Simulation summary

compound	symmetry	case	theory	remark	result
monoclinic Au2 F6 Pt1	P21/c, No. 14	holes	r2SCAN + spin-orbit coupling	The undoped crystal's own electrons and holes change the coefficient by 10 μV/K or more up to 10¹⁹ per cm³ at 600 K and up to 10²⁰ at 900 K, and the second set's often at heavier doping and lower temperature too. Those values hang on the gap, and on giving electrons and holes the same relaxation time. r2SCAN usually makes a gap too narrow. HSE06 gives these bands a gap of 1.52 eV	Seebeck coefficient at 300 K (doping 1e+18 per cm³) 678 μV/K; Seebeck coefficient at 300 K (doping 1e+19 per cm³) 480 μV/K; Seebeck coefficient at 300 K (doping 1e+20 per cm³) 288 μV/K; Seebeck coefficient at 300 K (doping 1e+21 per cm³) 127 μV/K
monoclinic F8 Sn3	P21/c, No. 14	-	r2SCAN+rVV10	-	nearest neighbours (Sn–F) 1.96 Å
PbIBr	Pnma	-	r2SCAN and r2SCAN+rVV10	-	highest polar longitudinal frequency 145 cm-1
trigonal Ca1 F6 Pt1	P-31c, No. 163	-	DFT (r2SCAN)	-	electronic permittivity 2.42; ionic permittivity 2.28; refractive index 1.56; birefringence 0.029; reflectance below the gap 0.047; electronic polarisability 8.89 Å³ per formula unit